DFT results

| formula | symmetry | functional | hole density of states mass [m_e] | effective density of valence states at 300 K [per cm³] | distance to the next valence band [eV] |
|---|---|---|---|---|---|
| LuBr2Cl | C2/m | r2SCAN+rVV10 | 1.8 | 6.1e+19 | 0.21 |